Computed values

compound & case & theory & remark & distance of the departing fluorine atom from the attacked silicon atom [Å] & Si–F distance (attacked atom to the molecule's F) [Å] & distance between the F of the molecule and the transferred H [Å] & leaving F–transferred H separation [Å] \\
\hline
fluorosilicate glass (SiOF) with 7% F (modelled as Si36F8O68) & reaction Si-F + HF → Si-F + HF of one molecule with one Si-F bond, at one 1.59 Å bond picked for a low product, with the attacked Si bonded to 1 F and 3 O, and the leaving F to 1 Si, with the molecule beside it, before it reacts & r²SCAN+rVV10 & the glass is a bond-switching model & 1.62 & 4.20 & 0.94 & 1.66 \\